Simulation summary

Within B3LYP-D4/C-PCM, the aqueous cleavage of the Si-N bond of SiF2-NH in the ring SiF2NH(SiH2NH)2 (a cluster model of silicon nitride) by HF (3 further explicit waters, etchant at 1 mol/L, associative path) (remark: this method missed its lab check; ωB97M-V's Si-N barriers are far below those from measured etch rates) is found to have a free energy rise between the two structures that determine the ωB97M-V barrier (25 °C) of 57.8 kJ/mol. Within HSE06 (partly with r²SCAN force constants) + T-matrix and Boltzmann transport, Nb_Si in 3C-SiC [F4̄3m, #216] (charge +1, no free-carrier scattering) (remark: the same calculation in r2SCAN missed its lab check on dopants that give free carriers; the defect's scattering is probably a little low; may not be converged in the phonon mesh; from a small supercell, whose images affect the defect strongly) is found to have a κ_lat(300 K) at a defect concentration of 1×10¹⁷ cm⁻³ of 537 W/m·K, a lattice thermal conductivity κL (300 K, 1e18 defects/cm³) of 509 W/m·K, a lattice thermal conductivity at 300 K for a defect concentration of 1 × 10¹⁹ cm⁻³ of 400 W/m·K and a lattice thermal conductivity at 300 K for a defect concentration of 1 × 10²⁰ cm⁻³ of 215 W/m·K.